{"compound": "the gas-phase dissociative ionization e⁻ + MnI(CO)4 → MnI(CO)3 + CO⁺ + 2 e⁻", "method": "ωB97M-V//ωB97X-D3(BJ)", "remark": "not checked against measurements; a ground state's spin is unsure", "reaction threshold energy from thermochemistry at 0 K [eV]": 15.27}
{"compound": "gas-phase dissociative ionization e⁻ + i-C3F7OCH3 → CH3OC(CF3)2 + F⁺ + 2 e⁻", "system": "parent molecule: heptafluoroisopropyl methyl ether", "method": "ωB97M-V//ωB97X-D3(BJ)", "reaction threshold energy from thermochemistry at 0 K [eV]": 22.16}
{"compound": "gas-phase reaction e + Mo(CO)₂(NO) → CO⁺ + Mo(CO)(NO) + 2e", "method": "CCSD(T)//ωB97X-D3(BJ)", "remark": "not checked against measurements; some of this molecule's thresholds have a large triples correction; spin-contaminated; a ground state's spin is unsure", "reaction threshold energy from thermochemistry at 0 K [eV]": 15.53}
{"compound": "gas-phase dissociative ionization e⁻ + InCl2(OPh) → InCl2 + OPh⁺ + 2 e⁻", "method": "B2GP-PLYP-D3(BJ)//ωB97X-D3(BJ)", "remark": "not checked against measurements", "reaction threshold energy from thermochemistry at 0 K [eV]": 10.81}
{"compound": "process As(O)H(g) + e⁻ → AsH(g) + O⁺(g) + 2e⁻", "method": "ωB97M-V//ωB97X-D3(BJ)", "remark": "not checked against measurements", "reaction threshold energy from thermochemistry at 0 K [eV]": 18.34}
{"compound": "the gas-phase ion-pair formation e⁻ + Co(CO)(NO)(SMe2) → Co(CO)(NO)⁻ + Me2S⁺ + e⁻", "method": "r²SCAN-D4//ωB97X-D3(BJ)", "remark": "not checked against measurements", "reaction threshold energy from thermochemistry at 0 K [eV]": 8.34}
{"compound": "the gas-phase dissociative ionization e⁻ + Hf(NEt2)2 → Hf(NEt2) + NEt2⁺ (rearranged) + 2 e⁻", "method": "r²SCAN-D4//ωB97X-D3(BJ)", "remark": "not checked against measurements", "reaction threshold energy from thermochemistry at 0 K [eV]": 8.74}
{"compound": "the gas-phase dissociative ionization e⁻ + GeH2Cl2 → GeH2Cl⁺ + Cl + 2 e⁻", "method": "PBE0-D3(BJ)//ωB97X-D3(BJ)", "remark": "not checked against measurements", "reaction threshold energy from thermochemistry at 0 K [eV]": 12.05}
{"compound": "ion-pair dissociation of gaseous GeS into Ge⁺ and S⁻ by electron impact", "method": "CCSD(T)//ωB97X-D3(BJ)", "remark": "not checked against measurements", "reaction threshold energy from thermochemistry at 0 K [eV]": 11.35}
{"compound": "the gas-phase ion-pair formation e⁻ + Te(SiH3)2 → Te(SiH3)⁻ + SiH3⁺ + e⁻", "method": "ωB97M-V//ωB97X-D3(BJ)", "remark": "not checked against measurements", "reaction threshold energy from thermochemistry at 0 K [eV]": 8.33}
{"compound": "dipolar dissociation (DD) channel e⁻ + SnH₂ → H⁻ + [SnH]⁺ + e⁻ (gas phase)", "method": "ωB97M-V//ωB97X-D3(BJ)", "remark": "not checked against measurements", "reaction threshold energy from thermochemistry at 0 K [eV]": 9.09}
{"compound": "the gas-phase dissociative ionization e⁻ + CdI → Cd + I⁺ + 2 e⁻", "method": "r²SCAN-D4//ωB97X-D3(BJ)", "remark": "not checked against measurements", "reaction threshold energy from thermochemistry at 0 K [eV]": 11.58}
{"compound": "gas-phase ion-pair formation e⁻ + Si(OMe)3(OiPr) → Si(OMe)3⁻ + OiPr⁺ (rearranged) + e⁻", "method": "r²SCAN-D4//ωB97X-D3(BJ)", "remark": "not checked against measurements", "reaction threshold energy from thermochemistry at 0 K [eV]": 9.52}
{"compound": "gas-phase dissociative electron attachment e⁻ + GaMe2(NSi2H6) → GaMe(NSi2H6) + CH3⁻", "method": "r²SCAN-D4//ωB97X-D3(BJ)", "remark": "not checked against measurements", "reaction threshold energy from thermochemistry at 0 K [eV]": 3.12}
{"compound": "the gas-phase dissociative electron attachment e⁻ + GeH2(NMe3) → GeH(NMe3)⁻ (as loosely held pieces) + H", "method": "PBE0-D3(BJ)//ωB97X-D3(BJ)", "remark": "not checked against measurements", "reaction threshold energy from thermochemistry at 0 K [eV]": 2.61}
{"compound": "gas-phase dissociative ionization e⁻ + Zn(OiPr)2 → Zn(OiPr)⁺ + OiPr + 2 e⁻", "method": "B2GP-PLYP-D3(BJ)//ωB97X-D3(BJ)", "remark": "not checked against measurements", "reaction threshold energy from thermochemistry at 0 K [eV]": 11.76}